{"compound": "Ir2RhAl4 intermetallic", "space_group": "P2/m", "method": "BEEF-vdW", "formation energy [eV/atom]": -0.84}